formula & space group & case & observed & method & remark & result \\
\hline
tetragonal Ag₂CuTaTe₄ & P4̄2m & (001) facet, a half layer of Cu termination above 2 Te, from the bulk band edges & - & HSE06 & - & conduction band minimum below the vacuum level 3.0 eV \\
tetragonal Mg₃MnTe₄ & P4̄m2 & neutral Mg monovacancy, site 2f at 0.5 0.5 0.25, Mg-rich & - & r2SCAN+rVV10 & - & formation energy without structural relaxation 4.44 eV; change in net magnetisation 2 Bohr magnetons \\
monoclinic zirconia & P2₁/c & complex formed by a Ge substitutional on Zr and a Mg substitutional on Zr & - & HSE06 & shallow levels aren't counted & lowest stable charge state -4 e \\
triclinic silica & P1̄ & (010) facet, O termination above Si, from the bulk band edges & SiO2 (amorphous): ionisation energy = 9.4 eV & HSE06 & - & valence band maximum below the vacuum level 10.8 eV \\